Rh2InSi (space group Pmmn) | r²SCAN | width of hyperbolic range 0.00 eV | mean interband ε2 from 800 to 2500 nm 32
SrY$_4$In$_5$ (space group P4/mmm) | r²SCAN | interband ε2 (3 eV) 10 | interband ε2 (5 eV) 5.0
Ca$_2$HfRh$_4$As$_3$ (space group P$\bar{4}$m2) | r²SCAN | elastic constant (C11) 183 GPa | elastic constant (C12) 101 GPa | elastic constant (C13) 102 GPa | elastic constant (C33) 219 GPa | elastic constant (C44) 44.0 GPa | elastic constant (C66) 77.4 GPa
RbAg2Cd2Cl7 (space group I4/mmm) | r2SCAN+rVV10 | field gradient Vzz (Rb) -0.82 ×10²¹ V/m² | field gradient's asymmetry (Rb) 0.00 | quadrupole coupling size (Rb) 2.65 MHz | highest NQR line (Rb) 1.32 MHz | field gradient Vzz (Ag) 0.69 ×10²¹ V/m² | field gradient's asymmetry (Ag) 0.00
BaAg$_2$Te$_2$ (space group P$\bar{3}$m1) | r2SCAN+rVV10 (remark: elastically unstable) | density 6.57 g/cm³
Ga$_2$Ti$_2$O$_7$ (space group P2$_1$/c) | HSE06 | theoretical band gap 5.03 eV
Ti$_3$Rh$_2$Pd$_2$ (space group C2/m) | r²SCAN | states at the Fermi level per eV per atom of its element (Ti 3d) 1.17 | states at the Fermi level per eV per atom of its element (Rh 4d) 0.39 | states at the Fermi level per eV per atom of its element (Pd 4d) 0.20
Pd15P2 (space group R-3) | r²SCAN | interband ε2 (0.5 eV) 77 | interband ε2 (0.75 eV) 55 | interband ε2 (1 eV) 44 | interband ε2 (1.25 eV) 38 | interband ε2 (1.5 eV) 33 | interband ε2 (2 eV) 22
(NH4)2HgCl4·H2O (space group Pbam) | r2SCAN+rVV10 | theoretical least direct gap with spin-orbit coupling 3.11 eV
MnV$_5$O$_{12}$ (space group C2) | r2SCAN+U | field gradient Vzz (Mn) 2.69 ×10²¹ V/m² | field gradient's asymmetry (Mn) 0.95 | quadrupole coupling size (Mn) 21.4 MHz | highest NQR line (Mn) 5.71 MHz
Ni2RhS4 (space group Imma) | HSE06 | theoretical band gap 0.00 eV
Sr2In3 (space group Cmce) | r²SCAN | energy of formation -0.52 eV/atom